First-principles data

At the r²SCAN level, the manganese interstitial in Al7 B1 N8 in No. 8 (an ordered alloy) shows a d_min(Mn–N), q = +4 of 1.86 Å, a d_min(Mn–N), q = +3 of 1.94 Å, a d_min(Mn–N), q = +2 of 1.90 Å, a d_min(Mn–N), q = +1 of 1.91 Å and a d_min(Mn–B), q = -1 of 1.70 Å. At the DD-RSH-CAM level, the manganese interstitial in ordered Ga0.125Al0.875N in No. 8 (an ordered alloy) shows a d_min(Mn–N), q = +4 of 1.95 Å, a d_min(Mn–N), q = +3 of 1.94 Å, a d_min(Mn–N), q = +2 of 2.03 Å, a d_min(Mn–N), q = +1 of 2.07 Å, a d_min(Mn–N), q = 0 of 1.91 Å and a d_min(Mn–N), q = -1 of 1.90 Å.